Simulation summary

Ir$_5$Ni$_5$La$_2$ (Pmmm) by r²SCAN -> bulk modulus B 202 GPa
In$_2$Ba$_5$Ge (I4/mcm) by r²SCAN -> product of resistivity and electron mean free path along the least favourable axis 131 ×10⁻¹⁶ Ω m², spin polarization P of the electric current 45 %